lithium cadmium arsenide (Li4CdAs2) (Pmm2) / r2SCAN+rVV10 / calculated Kane energy of the transition across the least direct gap: 4.83 eV / calculated height of the onset of absorption above the band gap: 0.12 eV
CdZnOF2 (Cc) / the Bethe-Salpeter equation (on r2SCAN's bands) / height of the first bright exciton above the lowest singlet: 0.000 meV